Computed values

According to PBEsol, a neutral Ge vacancy (V_Ge) in orthorhombic SnGe2SiO8 [#65] (24-atom supercell) has a cell spin magnetic moment of 3.962 Bohr magnetons and a maximum atom-resolved spin moment of 0.485 Bohr magnetons.
At the r2SCAN level, Cl on the I site (Cl_I) in trigonal PbThI6 [#163] (1 out of 24) shows a substitutional energy of -0.9 eV.
At the PBEsol level, P on the Si site (P_Si) (site 7 of 9) in monoclinic ordered Ge0.4375Si0.5625 [#8] (P doping level: 11.1%) shows a calculated E_LUMO − E_HOMO of 0.000 eV.
At the HSE06 level, the (100) surface of MgHg2Zn2Te5 [I-4m2] (4.5 Å film) shows a calculated smallest direct gap of 2.240 eV.
At the PET-MAD-S 1.6 (machine-learned potential) level, a neutral Sn vacancy (V_Sn) (site 2 of 6) in monoclinic ordered Sn0.6Ge0.4 [#8] (Ge-rich case, periodic cell with 30 atoms) shows an E_f of 1.9 eV.
At the HSE06 level, monoclinic Tl2CaI4 [#12] (remark: doubtful: it includes the strain energy of another functional's geometry) shows a heat of formation of -1.2 eV atom⁻¹.
According to r2SCAN, cubic RhAgRb2Cl6 [#225] has a heat of formation of -1.4 eV atom⁻¹.
At the r2SCAN level, Pd on the Co site (Pd_Co) in cubic AlCoMn2 [#216] (1 out of 8) (remark: doubtful: the run may have ended in a false, metastable or unconverged electronic or spin state) shows a substitutional energy of -0.7 eV.
At the SevenNet-l3i5 (machine-learned potential) level, tetragonal Ag2CaGeSi [#107] shows a heat of formation of -0.3 eV atom⁻¹.
According to r2SCAN, the (110) surface of Ta2AuAl [P4mm] (4.0 Å film) has a work function Φ of 4.6 eV.
At the HSE06+D3(BJ) level, a sheet of monoclinic PdBr3 [#12] (3 ML) shows a work function Φ of 6.2 eV.
According to r2SCAN, In on the Zn site (In_Zn) (site 2 of 3) in rhombohedral Zn3HgSe2Te2 [#160] (1 out of 12) has a substitutional energy of 0.9 eV.